the gas-phase EI fragmentation In(O)H + e⁻ → [InO]⁺ (ion–neutral complex) + H + 2e⁻ was studied in PBE0-D3(BJ)//ωB97X-D3(BJ) (remark: not checked against measurements), where its thermochemical threshold energy at 0 K equals 11.20 eV.
the gas-phase dissociative electron attachment e⁻ + BHMe → BMe + H⁻ was studied in ωB97M-V//ωB97X-D3(BJ) (remark: not checked against measurements), where its thermochemical threshold energy at 0 K equals 2.29 eV.
Within B2GP-PLYP-D3(BJ)//ωB97X-D3(BJ), the gas-phase ion-pair formation e⁻ + BCl2(SMe) → BCl2⁺ + SMe⁻ + e⁻ (remark: not checked against measurements) is found to have a thermochemical threshold energy at 0 K of 9.96 eV.
dissociative electron attachment to gas-phase GeOI yielding GeI⁻ + O was studied in PBE0-D3(BJ)//ωB97X-D3(BJ) (remark: not checked against measurements), where its thermochemical threshold energy at 0 K equals 2.54 eV.
Within B2GP-PLYP-D3(BJ)//ωB97X-D3(BJ), the gas-phase DI channel e⁻ + PdOCl → 2e⁻ + PdCl⁺ + O (remark: not checked against measurements) is found to have a thermochemical threshold energy at 0 K of 12.21 eV.
the gas-phase dissociative electron attachment e⁻ + AsI → As⁻ + I was studied in B2GP-PLYP-D3(BJ)//ωB97X-D3(BJ) (remark: not checked against measurements), where its thermochemical threshold energy at 0 K equals 1.36 eV.
Within r²SCAN-D4//ωB97X-D3(BJ), the gas-phase dissociative ionization e⁻ + GaMeCl → GaCl⁺ + CH3 + 2 e⁻ (remark: not checked against measurements) is found to have a thermochemical threshold energy at 0 K of 10.70 eV.
the process Si2H5Cl(g) + e⁻ → SiH2ClSiH2(g) + H⁺(g) + 2e⁻ (parent molecule: chlorodisilane) was studied in r²SCAN-D4//ωB97X-D3(BJ) (remark: not checked against measurements), where its thermochemical threshold energy at 0 K equals 17.17 eV.
the gas-phase dissociative electron attachment e⁻ + InMe(NH2) → In(NH2) + CH3⁻ was studied in PBE0-D3(BJ)//ωB97X-D3(BJ) (remark: not checked against measurements), where its thermochemical threshold energy at 0 K equals 0.89 eV.
the dipolar dissociation (DD) channel e⁻ + RuHCl → H⁻ + [RuCl]⁺ + e⁻ (gas phase) was studied in ωB97M-V//ωB97X-D3(BJ) (remark: not checked against measurements; a ground state's spin is unsure), where its thermochemical threshold energy at 0 K equals 9.79 eV.
the gas-phase dissociative electron attachment e⁻ + InMe2(Me-amd) → InMe(Me-amd) + CH3⁻ (Me-amd: N,N'-dimethylacetamidinato) was studied in PBE0-D3(BJ)//ωB97X-D3(BJ) (remark: not checked against measurements), where its thermochemical threshold energy at 0 K equals 2.76 eV.
the gas-phase ion-pair formation e⁻ + Al(Me-amd) → Al⁺ + Me-amd⁻ + e⁻ (Me-amd: N,N'-dimethylacetamidinato) was studied in CCSD(T)//ωB97X-D3(BJ) (remark: not checked against measurements), where its thermochemical threshold energy at 0 K equals 8.63 eV.